Computed values

Ti₂AlC (0001) (P6₃/mmc) grown on W (111) (Im-3m), lattice match 4 by r2SCAN+rVV10 -> work of separation 4.34 J/m², shortest distance across 2.45 Å, contact potential 0.459 eV
Mo (110) (Im-3m) grown on Si₃N₄ (10-10) (P31c) by r2SCAN+rVV10 (remark: this method failed a lab check: work of separation) -> work of separation 3.63 J/m²
WS₂ (0001) (P6₃/mmc) grown on CuInS₂ (101) (I-42d) by r2SCAN+rVV10 -> work of separation 0.227 J/m², shortest distance across 3.25 Å, interface dipole -0.0540 eV
Sr₄P₂O (110) (I4/mmm) grown on Nd₂O₃ (0001) (P-3m1) by r2SCAN+rVV10 -> work of separation 0.575 J/m², shortest distance across 2.55 Å, interface dipole -1.23 eV
MnAs (10-10) (P6₃/mmc) grown on La₂O₂Te (101) (I4/mmm) by r2SCAN+rVV10 (remark: this method failed a lab check: work of separation) -> work of separation 0.508 J/m²
Ni₂B (101) (I4/mcm) grown on TaN (100) (Fm-3m) by r2SCAN+rVV10 -> work of separation 3.63 J/m², shortest distance across 2.02 Å, contact potential 2.03 eV
IrO₂ (101) (P4₂/mnm) grown on B₆O (10-11) (R-3m) by r2SCAN+rVV10 (remark: this method failed a lab check: work of separation) -> work of separation 4.11 J/m²
BN (0001) (P6₃/mmc) grown on OsP₂ (010) (Pnnm) by r2SCAN+rVV10 -> work of separation 0.343 J/m², shortest distance across 3.38 Å, interface dipole -0.325 eV